DFT results

CuMgAlSe3 (copper magnesium aluminum selenide) (Cm); SevenNet-l3i5 (machine-learned potential); shear modulus (Hill average) 19.53 GPa; Young's modulus (Hill average) 52.51 GPa; Poisson's ratio (Hill average) 0.345; longitudinal speed of sound in a polycrystal 4.488 km/s; transverse speed of sound in a polycrystal 2.185 km/s; elastic Debye temperature 254.1 K
Ti2NbCrC3 (titanium niobium chromium carbide) (Cm); GGA-PBEsol; formation energy -0.65 eV per atom
Sc3Co4Cu intermetallic (R-3m); SevenNet-0 (machine-learned potential) (remark: without LO-TO splitting); highest zone-center phonon frequency 289 cm⁻¹
TiO2 (titanium oxide) (Ama2), in the unit cell of GeO2; HSE; computed band gap 5.66 eV [measured: unstrained TiO2 (phase not stated): band gap 3.0 eV (298 K)]
GaAl2As3 (gallium aluminum arsenide) (P3m1), in the unit cell of GaAl2P3; GLLB-SC; hole mass (harmonic mean over directions) 0.248 m_e
NbMoCo4 (F-43m), on the lattice of MnNbCo4; r²SCAN; mean distance to the nearest neighbour 2.489 Å; mean distance from the Mo site to its 16 nearest neighbours 2.796 Å
CoPd2Ni6 (C2/m); BEEF-vdW; density of states within about 0.2 eV of the Fermi level 1.386 states/eV per atom; spin polarisation near the Fermi level -78.74 %; largest spin moment on one atom 1.874 μB
Gd2Zn2Cu intermetallic (C2/m); HSE; computed band gap 0.00 eV